[r2SCAN+rVV10] La3InSe6 (Cmc21): electron mass (along c) = 0.51 m_e, electron mass (along b) = 1.3 m_e, electron mass (along a) = 2.8 m_e
[DFT-r2SCAN] Rb2Mg5P4 (Cmcm): electron mass (along c) = 0.23 m_e, electron mass (along b) = 0.23 m_e, electron mass (along a) = 0.26 m_e
[DFT-r2SCAN] Sr2AgFe2N3 (C2/c): electron mass (at 9° from [101]) = 0.43 m_e, electron mass (at 9° from [10−1]) = 1.8 m_e, electron mass (along b) = 2.5 m_e
[r2SCAN+rVV10] Rb3Nb6SBr17 (C2/c): electron mass (along [10−1]) = 0.85 m_e, electron mass (at 28° from the normal to the ab plane) = 36 m_e
[DFT-r2SCAN] La5MgRe3O16 (P-1): electron mass (at 15° from [1−10]) = 12 m_e, electron mass (at 11° from [101]) = 42 m_e
[DFT-r2SCAN] NaPrTiO4 (P4/nmm): electron mass (in the ab plane) = 0.61 m_e
[DFT-r2SCAN] LiPrW2O8 (P-1): electron mass (at 13° from [1−1−1]) = 3.9 m_e, electron mass (at 16° from [101]) = 6.3 m_e, electron mass (at 20° from the normal to the ac plane) = 17 m_e
[DFT-r2SCAN] ScCrS3 (R-3): electron mass (in the ab plane) = 1.1 m_e, electron mass (along c) = 1.9 m_e